Simulation summary

Q: What does r2SCAN give for the (20-1) SbAs2Se6 surface in No. 15?
A: The workfunction is 5.2 eV.

Measurements on NiSi2 (Fm-3m) find a work function of 5.03 eV.
Q: What does r2SCAN give for the (110) surface of NiSi2 in Fm-3m (no spin)?
A: The workfunction is 4.6 eV.

Experiment gives NbSi2 (P6222) a work function of 4.18 eV (298 K).
Q: What does r2SCAN give for the (001) C11b niobium disilicide surface in No. 139?
A: The workfunction is 4.2 eV.

Q: What does r2SCAN give for the (100) Hf6Pd7Al16 surface in No. 225?
A: The workfunction is 4.4 eV.